Computed values

DFT-r2SCAN run on hcp platinum finished: number of electrons in occupied 5d states per Pt atom = 8.9, mean energy of the filled platinum 5d states measured from the Fermi level = -3.33 eV
r2SCAN+rVV10 run on KAgThS3 [Cmcm, orthorhombic] finished: Vzz at the Th nucleus = -17.2 ×10²¹ V/m², quadrupole asymmetry parameter for thorium = 0.64, magnitude of the Th quadrupole coupling constant = 1295 MHz, highest Th NQR frequency = 363 MHz
DFT-r2SCAN run on UReB4 [Pbam, orthorhombic] finished: N(EF) including spin-orbit coupling = 0.39 per eV per atom
r2SCAN+rVV10 run on SrGdCuSe3 [Pnma, orthorhombic] finished: number of electrons in occupied 5d states per Gd atom = 2.0, number of electrons in occupied 4f states per Gd atom = 7.1, occupied Gd 4f band center relative to the valence band maximum = -4.93 eV, number of electrons in occupied 3d states per Cu atom = 9.8, occupied Cu 3d band center relative to the valence band maximum = -1.88 eV, number of electrons in occupied 4p states per Se atom = 4.9
DFT-r2SCAN run on Ba3AuIn [Fmmm, orthorhombic] finished: real dielectric function ε1(633 nm) = -3.0, imaginary permittivity ε″ at 633 nm = 11
r2SCAN+rVV10 run on BaAg3S3 [P6_3/m, hexagonal] finished: reflectance trough wavelength = 650 nm, reflectance at the dip = 7 %
DFT-r2SCAN run on Mg2B24C [P-4n2] finished: bulk modulus K = 215 GPa
r2SCAN with spin–orbit coupling run on LaAuO2 [R-3m, rhombohedral] finished: SOC-induced valence-band spin splitting = 0.00 meV, linear-in-k valence-band spin-splitting parameter = 0.00 eV Å, conduction-electron spin splitting = 0.00 meV, spin-splitting coefficient αCB = 0.00 eV Å